We ran PET-OMAD-S (machine-learned potential) on 8H-SiC (space group P63mc) (+0.8% biaxial strain in the (10-10) plane) and found that its energy difference ΔE with respect to the unstrained lattice is 2.066 meV/atom and its average in-plane normal stress (+ tensile, − compressive) is 4.000 GPa.
When CuNi (space group P-3m1) (at the lattice parameters of NiPt) is calculated with DFT (PBEsol), the magnetic moment per atom is 0.26 Bohr magnetons per atom.